HSE06 gives Ag3In3SnS8 (R-3m) a calculated minimum direct band gap of 0.95 eV, a bandgap calculated with spin–orbit coupling (SOC) of 0.94 eV and a calculated lowest direct energy gap with spin–orbit effects of 0.94 eV.